First-principles data

Q: What does HSE give for Li on Hg's site in Hg4BeSe5 (space group I-4)?
A: The acceptor ionization energy (0/−1) is 0.01 eV and the acceptor level (0/−1) below E<sub>c</sub> is 0.60 eV.

Task: estimate the HSE result for a tellurium monovacancy (VTe) in Ti<sub>3</sub>Bi<sub>6</sub>TeO<sub>18</sub> (space group P1, #1).
Answer: double acceptor level (−1/−2) above E<sub>v</sub> 1.47 eV, double acceptor level (−1/−2) below E<sub>c</sub> 2.27 eV, transition level (−2/−6) above E<sub>v</sub> 1.70 eV and transition level (−2/−6) below E<sub>c</sub> 2.05 eV

Q: What does r2SCAN+rVV10 with HSE06 band edges give for P on S's site in MoS2 (space group P63/mmc) (remark: The perfect crystal gains by a distortion that a defect or a carrier set off in another calculation, so it is probably unstable at 0 K, and these numbers are for the undistorted form)?
A: The acceptor ionization energy (0/−1) is 0.22 eV and the acceptor level (0/−1) below E<sub>c</sub> is 1.52 eV.

Task: estimate the HSE result for a lanthanum-on-antimony antisite (LaSb) in LaSbS<sub>2</sub>Br<sub>2</sub> (space group P2<sub>1</sub>/c, #14) (4e site (0.23, 0.05, 0.96)).
Answer: transition level (+2/0) above E<sub>v</sub> 0.98 eV and transition level (+2/0) below E<sub>c</sub> 2.00 eV

Task: estimate the HSE result for phosphorus replacing sulfur (PS) in wurtzite cadmium sulfide (space group P6<sub>3</sub>mc, #186).
Answer: transition level (+3/+1) above E<sub>v</sub> 0.50 eV, transition level (+3/+1) below E<sub>c</sub> 1.73 eV, donor level (+1/0) above E<sub>v</sub> 0.63 eV, donor ionization energy (+1/0) 1.60 eV, acceptor ionization energy (0/−1) 0.83 eV and acceptor level (0/−1) below E<sub>c</sub> 1.40 eV
Measurements on CdS (P63mc) find a defect level above the valence band of 0.13 eV (for P, acceptor, activation energy, P-ion-implanted n-type CdS, residual damage) and a defect level above the valence band of 600 meV (for P, acceptor, deeper of two levels).

Task: estimate the HSE result for the germanium–boron complex (GeC–BC) in diamond (carbon).
Answer: donor level (+1/0) above E<sub>v</sub> 0.50 eV, donor ionization energy (+1/0) 4.81 eV, acceptor ionization energy (0/−1) 1.58 eV and acceptor level (0/−1) below E<sub>c</sub> 3.72 eV

Task: estimate the r2SCAN+rVV10 with HSE06 band edges result for Cd on Cu's site in Cu2CdGeTe4 (space group I-42m).
Answer: donor level (+1/0) above E<sub>v</sub> 0.67 eV and donor ionization energy (+1/0) 0.02 eV

Task: estimate the DD-RSH-CAM result for chlorine replacing selenium (ClSe) in ScSiSe<sub>3</sub> (space group R-3, #148).
Answer: transition level (+1/−1) above E<sub>v</sub> 2.09 eV and transition level (+1/−1) below E<sub>c</sub> 0.28 eV